zircon-type CeSiO₄ by DFT-HSE06 -> computed minimum direct energy gap 3.39 eV, mass density 5.14 g/cm3
Lu11Ag9F42 [P4/m] by DFT-HSE06 -> computed minimum direct energy gap 4.41 eV, mass density 7.19 g/cm3, E_compound − E_competing phases 110 meV/atom
LiCd₂GaS₄ [I4̄] by r²SCANh -> computed minimum direct energy gap 3.06 eV, mass density 3.99 g/cm3, E_compound − E_competing phases 5 meV/atom
IrTeI [Pnma] by DFT-HSE06 -> computed minimum direct energy gap 1.54 eV
ramsdellite TiO2 [Pnma] by DFT-HSE06 -> computed minimum direct energy gap 4.28 eV, mass density 3.89 g/cm3, E_compound − E_competing phases 62 meV/atom [experiment: density 3.87 g/cm³ (TiO2-R (ramsdellite)); TiO2 (anatase, I41/amd): smallest direct gap 3.5 eV]
ScCrO2(OH)2 [Cc] by DFT-HSE06 -> computed minimum direct energy gap 4.49 eV
Cu2HgS2 [Amm2] by DFT-HSE06 -> computed minimum direct energy gap 1.59 eV
ThI₃Cl [P1̄] by DFT-HSE06 -> computed minimum direct energy gap 3.40 eV
Cs₂CuSb [P3₁21] by HSEsol -> computed minimum direct energy gap 1.77 eV, mass density 4.69 g/cm3, E_compound − E_competing phases 42 meV/atom
Y₂NH₃ [P3̄m1] by r²SCANh -> computed minimum direct energy gap 2.14 eV, mass density 5.19 g/cm3, E_compound − E_competing phases 11 meV/atom
BaRu₂O₅F₂ [C2] by DFT-r2SCAN -> computed minimum direct energy gap 0.37 eV
AgBa2NbO6 [I4/m] by DFT-HSE06 -> computed minimum direct energy gap 0.79 eV
N2S3O5 [Cm] by DFT-HSE06 -> computed minimum direct energy gap 3.89 eV
Rb₂LiLuSb₂ [Ibam] by DFT-HSE06 -> computed minimum direct energy gap 1.75 eV
K₃Mg₂PCl₄ [R3̄m] by DFT-HSE06 -> computed minimum direct energy gap 3.48 eV
Na₂LiCuSe₂ [Ibam] by DFT-PBE -> computed minimum direct energy gap 0.86 eV
Be₂BPN₄ [I4̄] by DFT-r2SCAN -> computed minimum direct energy gap 4.39 eV
B4CN4 [Cm] by DFT-PBE -> computed minimum direct energy gap 3.29 eV
trigonal GeSb₄Te₇ by DFT-HSE06 -> computed minimum direct energy gap 0.42 eV
Cs₂MnCl₄ [I4/mmm] by r²SCAN+U+rVV10 -> computed minimum direct energy gap 4.78 eV
MgCoMnF₆ [Pnc2] by r²SCAN+U -> computed minimum direct energy gap 3.42 eV
KErTe₂ [R3̄m] by rev-vdW-DF2 (remark: 4f levels left out) -> computed minimum direct energy gap 2.23 eV
NaLi2Sb [Fm-3m] by DFT-HSE06 -> computed minimum direct energy gap 2.47 eV
Mo3SeI4 [C2/m] by DFT-HSE06 -> computed minimum direct energy gap 1.99 eV